Simulation summary

monoclinic Al6N3As2P [Cm, #8] was studied in DFT-r2SCAN, where its V/N equals 15 Å³ per atom.

monoclinic Ti2W5 [C2/m, #12] was studied in DFT-PBEsol, where its lowest ω_opt(Γ) (< 0 if imaginary) equals 114.1 1/cm.